Computed values

DFT-r2SCAN run on Ac2Hg3O6 (C2/m, no. 12) finished: m*_DOS (electrons) = 0.62 m0, Nc at 300 K = 1.2e+19 cm⁻³, ΔE to next CB = 0.60 eV, mh* = 2.3 m0, density of states effective mass of holes = 4.0 m0, NV (300 K) = 2e+20 cm⁻³
DFT-r2SCAN run on Cs3Ca2HgF9 (P-3m1) finished: m*_DOS (electrons) = 1.3 m0, Nc at 300 K = 3.6e+19 cm⁻³, ΔE to next CB = 3.52 eV, mh* = 15 m0, density of states effective mass of holes = 24 m0, NV (300 K) = 3e+21 cm⁻³
r2SCAN+rVV10 run on Ag2BaGeSSe3 (Cm, no. 8) finished: m*_DOS (electrons) = 0.19 m0, Nc at 300 K = 2.1e+18 cm⁻³, ΔE to next CB = 2.08 eV, mh* = 0.47 m0, density of states effective mass of holes = 0.49 m0, NV (300 K) = 8.5e+18 cm⁻³
r2SCAN+rVV10 run on Na2PaTe4Tl (P2/m, no. 10) finished: m*_DOS (electrons) = 10 m0, Nc at 300 K = 8.5e+20 cm⁻³, ΔE to next CB = 0.03 eV, mh* = 0.81 m0, density of states effective mass of holes = 1.1 m0, NV (300 K) = 2.9e+19 cm⁻³
r2SCAN+rVV10 run on Mo2Se3S (P-6m2) finished: m*_DOS (electrons) = 1.2 m0, Nc at 300 K = 3.3e+19 cm⁻³, ΔE to next CB = 0.89 eV, mh* = 0.97 m0, density of states effective mass of holes = 0.91 m0, NV (300 K) = 2.2e+19 cm⁻³
r2SCAN+rVV10 run on Rb6AtCl5 (C2/m) finished: m*_DOS (electrons) = 0.40 m0, Nc at 300 K = 6.3e+18 cm⁻³, ΔE to next CB = 1.83 eV, mh* = 15 m0, density of states effective mass of holes = 9.9 m0, NV (300 K) = 7.8e+20 cm⁻³
r2SCAN+rVV10 run on F5N2Nb (Imm2, no. 44) finished: m*_DOS (electrons) = 12 m0, Nc at 300 K = 1.1e+21 cm⁻³, ΔE to next CB = 0.00 eV, mh* = 27 m0, density of states effective mass of holes = 20 m0, NV (300 K) = 2.3e+21 cm⁻³
DFT-r2SCAN run on EuGaO6Te (P312, no. 149) finished: m*_DOS (electrons) = 11 m0, Nc at 300 K = 8.9e+20 cm⁻³, splitting between the lowest CB and the next like-spin CB = 3.34 eV, absolute energy difference between the majority- and minority-spin conduction band edges = 3.25 eV, mh* = 4.1 m0, density of states effective mass of holes = 4.3 m0
DFT-r2SCAN run on BaN2Si (Cmce, no. 64) finished: m*_DOS (electrons) = 2.5 m0, Nc at 300 K = 9.8e+19 cm⁻³, ΔE to next CB = 0.00 eV, mh* = 0.98 m0, density of states effective mass of holes = 1.3 m0, NV (300 K) = 3.6e+19 cm⁻³
DFT-r2SCAN run on Ba2CaO4Sr (P2/m, no. 10) finished: m*_DOS (electrons) = 0.59 m0, Nc at 300 K = 1.1e+19 cm⁻³, ΔE to next CB = 0.16 eV, mh* = 1.9 m0, density of states effective mass of holes = 2.3 m0, NV (300 K) = 8.6e+19 cm⁻³
DFT-r2SCAN run on Ba2F8LaTl (I-4m2, no. 119) finished: m*_DOS (electrons) = 6.5 m0, Nc at 300 K = 4.2e+20 cm⁻³, ΔE to next CB = 0.20 eV, mh* = 4.2 m0, density of states effective mass of holes = 6.9 m0, NV (300 K) = 4.5e+20 cm⁻³
r2SCAN+U+rVV10 run on WCl4 (P-1) finished: m*_DOS (electrons) = 7.3 m0, Nc at 300 K = 5e+20 cm⁻³, splitting between the lowest CB and the next like-spin CB = 0.11 eV, mh* = 10 m0, density of states effective mass of holes = 10 m0, NV (300 K) = 7.9e+20 cm⁻³
DFT-r2SCAN run on Ba3GeO4 (Pmn21, no. 31) finished: m*_DOS (electrons) = 2.2 m0, Nc at 300 K = 8e+19 cm⁻³, ΔE to next CB = 0.00 eV, mh* = 1.0 m0, density of states effective mass of holes = 1.8 m0, NV (300 K) = 5.9e+19 cm⁻³
DFT-r2SCAN run on stillwellite-type AsBBaO5 finished: m*_DOS (electrons) = 0.54 m0, Nc at 300 K = 1e+19 cm⁻³, ΔE to next CB = 1.34 eV, mh* = 2.0 m0, density of states effective mass of holes = 4.6 m0, NV (300 K) = 2.5e+20 cm⁻³
DFT-r2SCAN run on LiCu2F4 (P21/m) finished: m*_DOS (electrons) = 16 m0, Nc at 300 K = 1.7e+21 cm⁻³, splitting between the lowest CB and the next like-spin CB = 1.15 eV, mh* = 26 m0, density of states effective mass of holes = 26 m0, NV (300 K) = 3.3e+21 cm⁻³
r2SCAN+rVV10 run on CaN2Sn2 (R-3m, no. 166) finished: m*_DOS (electrons) = 2.8 m0, Nc at 300 K = 1.2e+20 cm⁻³, ΔE to next CB = 0.42 eV, mh* = 0.58 m0, density of states effective mass of holes = 1.2 m0, NV (300 K) = 3.1e+19 cm⁻³
r2SCAN+U run on CrO6P2 (C2/c, no. 15) finished: m*_DOS (electrons) = 18 m0, Nc at 300 K = 1.9e+21 cm⁻³, splitting between the lowest CB and the next like-spin CB = 0.00 eV, mh* = 22 m0, density of states effective mass of holes = 17 m0, NV (300 K) = 1.7e+21 cm⁻³
DFT-r2SCAN run on MgSeO3·2H2O (P21/c, no. 14) finished: m*_DOS (electrons) = 2.4 m0, Nc at 300 K = 9.4e+19 cm⁻³, ΔE to next CB = 0.04 eV, mh* = 7.4 m0, density of states effective mass of holes = 6.2 m0, NV (300 K) = 3.9e+20 cm⁻³
DFT-r2SCAN run on AgF6Fr2Rb (Fm-3m, no. 225) finished: m*_DOS (electrons) = 34 m0, Nc at 300 K = 4.9e+21 cm⁻³, splitting between the lowest CB and the next like-spin CB = 0.00 eV, density of states effective mass of holes = 39 m0, NV (300 K) = 6e+21 cm⁻³, splitting between the top valence band and the next same-spin band = 0.00 eV
r2SCAN+U run on TiF3 (Cmmm) finished: m*_DOS (electrons) = 3.0 m0, Nc at 300 K = 1.3e+20 cm⁻³, splitting between the lowest CB and the next like-spin CB = 0.02 eV, mh* = 11 m0, density of states effective mass of holes = 10 m0, NV (300 K) = 8.1e+20 cm⁻³
DFT-r2SCAN run on BiNaO12P4 (P21/c, no. 14) finished: m*_DOS (electrons) = 1.2 m0, Nc at 300 K = 3.3e+19 cm⁻³, ΔE to next CB = 0.03 eV, mh* = 16 m0, density of states effective mass of holes = 11 m0, NV (300 K) = 9.5e+20 cm⁻³
r2SCAN+rVV10 run on Cu2KNbSe4 (Ama2, no. 40) finished: m*_DOS (electrons) = 3.5 m0, Nc at 300 K = 1.6e+20 cm⁻³, ΔE to next CB = 0.00 eV, mh* = 1.2 m0, density of states effective mass of holes = 2.0 m0, NV (300 K) = 7e+19 cm⁻³
r2SCAN+U run on CrTcF6 (C2/m) finished: m*_DOS (electrons) = 1.9 m0, Nc at 300 K = 6.8e+19 cm⁻³, splitting between the lowest CB and the next like-spin CB = 0.57 eV, absolute energy difference between the majority- and minority-spin conduction band edges = 0.97 eV, mh* = 2.6 m0, density of states effective mass of holes = 5.4 m0
r2SCAN+rVV10 run on ErLi4Te8Tm3 (R-3m, no. 166) finished: m*_DOS (electrons) = 1.1 m0, Nc at 300 K = 2.7e+19 cm⁻³, ΔE to next CB = 0.00 eV, mh* = 0.56 m0, density of states effective mass of holes = 1.6 m0, NV (300 K) = 5.2e+19 cm⁻³
r2SCAN+rVV10 run on Bi5ClSr8 (I-4, no. 82) finished: m*_DOS (electrons) = 0.15 m0, Nc at 300 K = 1.4e+18 cm⁻³, ΔE to next CB = 0.67 eV, mh* = 0.53 m0, density of states effective mass of holes = 0.87 m0, NV (300 K) = 2.1e+19 cm⁻³
DFT-r2SCAN run on S4SrY2 (Pnma, no. 62) finished: m*_DOS (electrons) = 0.64 m0, Nc at 300 K = 1.3e+19 cm⁻³, ΔE to next CB = 0.24 eV, mh* = 1.0 m0, density of states effective mass of holes = 1.4 m0, NV (300 K) = 4.4e+19 cm⁻³
r2SCAN+U run on Br8KRb2U (P2/m, no. 10) finished: m*_DOS (electrons) = 10 m0, Nc at 300 K = 8.3e+20 cm⁻³, splitting between the lowest CB and the next like-spin CB = 0.00 eV, absolute energy difference between the majority- and minority-spin conduction band edges = 0.63 eV, mh* = 5.1 m0, density of states effective mass of holes = 5.9 m0
r2SCAN+rVV10 run on As2BiEuNa3Sr2 (Amm2, no. 38) finished: m*_DOS (electrons) = 0.13 m0, Nc at 300 K = 1.1e+18 cm⁻³, splitting between the lowest CB and the next like-spin CB = 0.39 eV, absolute energy difference between the majority- and minority-spin conduction band edges = 0.20 eV, mh* = 8.0 m0, density of states effective mass of holes = 5.2 m0
r2SCAN+rVV10 run on C26H30N2NiO4P2S4 (P-1, no. 2) finished: m*_DOS (electrons) = 8.6 m0, Nc at 300 K = 6.4e+20 cm⁻³, splitting between the lowest CB and the next like-spin CB = 0.19 eV, absolute energy difference between the majority- and minority-spin conduction band edges = 0.32 eV, mh* = 24 m0, density of states effective mass of holes = 6.9 m0
DFT-r2SCAN run on CsHO7Si3 (P212121, no. 19) finished: m*_DOS (electrons) = 0.49 m0, Nc at 300 K = 8.6e+18 cm⁻³, ΔE to next CB = 0.68 eV, mh* = 23 m0, density of states effective mass of holes = 25 m0, NV (300 K) = 3.1e+21 cm⁻³
r2SCAN+rVV10 run on HoAl3Cl12 (P3112) finished: m*_DOS (electrons) = 12 m0, Nc at 300 K = 1.1e+21 cm⁻³, ΔE to next CB = 0.00 eV, mh* = 37 m0, density of states effective mass of holes = 14 m0, NV (300 K) = 1.3e+21 cm⁻³
DFT-r2SCAN run on F8KNp (P4/nmm, no. 129) finished: m*_DOS (electrons) = 37 m0, Nc at 300 K = 5.8e+21 cm⁻³, ΔE to next CB = 0.00 eV, mh* = 9.2 m0, density of states effective mass of holes = 9.7 m0, NV (300 K) = 7.5e+20 cm⁻³